Simulation summary

compound & case & theory & remark & quadrupole coupling C_Q of ¹⁷O [MHz] & field-gradient asymmetry η \\
\hline
a-InGaZnO₄ (low density, 4.75 g/cc) & O atom (bonded to 2 In and 1 Zn; 3.91 Å from the defect) at an O vacancy (charge 0; the missing O was bonded to 2 In and 1 Ga; nearest metals Ga at 1.4 Å, In at 1.7 Å, In at 2.3 Å, Ga at 3.3 Å and Zn at 3.8 Å) & DFT-r2SCAN & such values missed their lab check; a learned potential made the glass & 4.10 & 0.63 \\